{"formula": "monoclinic PbSi5GeC5", "sg": "Cm, #8", "xc": "r2SCAN", "density of states within about 0.4 eV of the Fermi level [states/eV per atom]": 0.086, "energy of mixing from PbSi5Ge6 and PbSi5C6 in the Cm structure [meV/atom]": 290.6}
{"formula": "TiNb2Al9", "sg": "C2/m", "case": "(100) surface, 13.6 Å film", "xc": "r²SCAN+rVV10", "theoretical band gap [eV]": 0.00}
{"formula": "alpha-magnesium dichloride", "case": "two-dimensional crystal, number of layers: 4", "xc": "r2SCAN", "theoretical band gap [eV]": 6.55, "observed": "bulk MgCl2 (R-3m): band gap 9.2 eV"}
{"formula": "monoclinic MgCd2ZnSO3", "sg": "Pm, #6", "xc": "PBE", "remark": "doubtful", "shear modulus (Hill average) [GPa]": 17.62, "Young's modulus (Hill average) [GPa]": 49.13, "Poisson's ratio (Hill average)": 0.394, "longitudinal speed of sound in a polycrystal [km/s]": 4.586, "transverse speed of sound in a polycrystal [km/s]": 1.917, "elastic Debye temperature [K]": 250.7}
{"formula": "layered hexagonal aluminium nitride", "case": "N-site S, 1 in every 24 substituted", "xc": "SevenNet-l3i5 (machine-learned potential)", "substitution energy [eV]": 3.86}
{"formula": "HfZrCN", "sg": "P3m1", "case": "Mo substituting for Hf, 1 in 9", "xc": "PBE", "remark": "doubtful: it includes the strain energy of another functional's geometry", "substitution energy [eV]": 2.02}
{"formula": "monoclinic Ga4Al2As5Sb", "sg": "Pm, #6", "case": "Sb-site Ge, 1 in every 4 substituted", "xc": "LDA", "theoretical gap between filled and empty levels [eV]": 0.000}
{"formula": "rhombohedral Cd5SeTe4", "sg": "R3m, #160", "case": "(11-20) face, film thickness 9.1 Å", "xc": "PBEsol", "ionization potential [eV]": 5.36}
{"formula": "tetragonal strontium dicarbide", "sg": "I4/mmm, #139", "case": "(1 1 0) face, film thickness 8.7 Å", "xc": "r²SCAN+D3(BJ)", "ionization potential [eV]": 4.78}
{"formula": "orthorhombic Na4ZnCdS4", "sg": "I222, #23", "case": "(0 0 1) face, film thickness 5.4 Å", "xc": "PBEsol", "ionization potential [eV]": 4.85}
{"formula": "tetragonal KLaTi2O6", "sg": "P4/mmm, #123", "xc": "LDA", "lattice constant a [Å]": 3.849, "lattice constant c [Å]": 7.742}
{"formula": "orthorhombic LaTh3Zn2", "sg": "Fmm2, #42", "xc": "PET-MAD-S 1.6 (machine-learned potential)", "volume [Å³ per atom]": 27.2}